First-principles data

* intermetallic Cu4Zn3 (No. 139): r²SCAN+rVV10 near-Fermi-level density of states (DOS, window half-width ≈ 0.4 eV) 0.251 states/eV per atom